When Bi on Mo's site in 2H-MoS2 (space group P63/mmc) (with the pure elements as reservoirs) is calculated with HSE06 hybrid DFT (remark: a hybrid suits this metal reservoir poorly; not checked against measurements), the formation energy for E$_{F}$ in the middle of the band gap is 6.77 eV, the equilibrium charge state for a mid-gap Fermi level is -1 e, the formation energy E$_{f}$ of the defect with charge 0 for a Fermi level at the top of the valence band is 7.04 eV, the formation energy E$_{f}$ of the defect with charge -1 for a Fermi level at the top of the valence band is 7.50 eV and the formation energy E$_{f}$ of the defect with charge -2 for a Fermi level at the top of the valence band is 8.72 eV.
We ran r2SCAN on r2SCAN+rVV10 geometries on an F atom (bonded to Si, and to Al of the surface; one of 2 alike) of intact adsorbed SiF4 on clean RuAl(110) slab (adsorbate coverage of 1.00 per nm²) (remark: partly dissociated, with a bond stretched by over 18%; at best metastable, as a reacted form is lower) and found that its ground-state QTAIM charge of F is -0.91 e, its F Bader charge (core-hole state, incl. hole charge) is -0.14 e and its Bader electron gain ΔN of the adsorbate in response to core ionization (overestimates the transferred charge) is 0.50.
We ran HISS + one-dimensional multiphonon theory with HSE06 coupling on Al on In's site in bixbyite In2O3 (space group Ia-3) (on the In site with 6 O neighbours at a mean 2.18 Å, net spin 1 μB at charge +1 and 0 μB at charge 0, in a metastable form at charge +1) (remark: other routes probably dominate; such values missed their lab check badly, and real capture can be far faster) and found that its direct MPE electron capture cross section at 300 K (initial charge +1) is 6.3e-19 cm².
When aminated monoclinic HfO2(001), with 3.8 bridging NH2 and 3.8 bridging OH per nm², after adsorbing 0.9 HF per nm² (1.05 nm² cell) is calculated with HSE06//r2SCAN+rVV10 (remark: a rebuilt layer, which a real surface needn't reach; the starting surface has a lower form), the E$_{v}$ of the slab relative to E$_{vac}$ is -5.53 eV and the E$_{CBM}$ − E$_{vac}$ of the slab is -0.66 eV.